DFT results

At the a search for hops corrected in HSE06 (with a learned potential, which alone relaxed some or all structures) level, Gd3Al5O12 (Ia-3d) (ion: H, by: interstitial, directions: 1) shows a hydrogen interstitial migration energy along the most favorable pathway (HSE06) of 0.511 eV.
At the r2SCAN+U level, the neutral v_Fe defect in Fe3CrV4O16 (C2) shows a net moment change per monovacancy (ΔM_vac) of 6 μB.
At the RPBE level, the (100) surface of Mn3Co4Si (I4/mmm) shows a RPBE-calculated oxygen adsorption energy ΔE_O* of -0.937 eV.
According to r²SCAN, V12IrGe3 (Pmmm) has an average volume per atom of 13.3 Å^3/atom.
At the r²SCAN level, Sr3Sn2O7 (Cmc21) shows an E_f of -2.58 eV/atom.
At the r²SCAN level, Li2Sn (Cmcm) shows an elongation of the Wulff polyhedron of 1.22.
According to r2SCAN+rVV10, a Ca2Sn2As3P(101) slab (C2) has a surface energy γ of 0.64 J/m^2.
According to r2SCAN+rVV10, SrNi3B (Imma) has an average volume per atom of 14.5 Å^3/atom.